Cs2MnSnTe4 (space group Fddd)
functional: r²SCAN+rVV10
calculated band gap E_g: 1.16 eV

InNa6Cl8 (space group Fm-3m, #225)
functional: HSE
calculated band gap E_g: 0.87 eV

DyZnPO (space group R-3m)
functional: r²SCAN
remark: 4f levels left out
calculated band gap E_g: 1.52 eV

NbB5O10 (space group P2_1/c, #14)
functional: HSE
calculated band gap E_g: 5.20 eV

BiRh3O6 (space group Cmmm)
functional: HSE
calculated band gap E_g: 0.00 eV

AuAg3S2 (space group R32, #155)
functional: HSE
calculated band gap E_g: 2.09 eV

MgLiFrS2 (space group I-4m2, #119)
functional: r²SCAN+rVV10
calculated band gap E_g: 3.79 eV

CaMnSiO4(OH) (space group P212121)
functional: HSE
calculated band gap E_g: 2.91 eV